LAK gives ordered HgS0.8Se0.2 (I-4m2, #119) a formation energy of -0.1 eV/atom.
DFT-PBEsol gives FeCo4 (C2/m, #12) a shortest center-to-vertex distance in the Fe coordination polyhedron of 2.442 angstrom and a maximum first-shell bond length around iron of 2.490 angstrom.
GFN1-xTB (tight binding) gives ordered Sn0.1Si0.4Ge0.5 (I-4m2, #119) (-2.4% biaxial strain parallel to (001)) (remark: without LO-TO splitting) a highest optical phonon frequency at Γ of 359 cm^-1.
DFT-PBEsol gives LiBiZr2O6 (R3, #146) a formation energy of -2.7 eV/atom.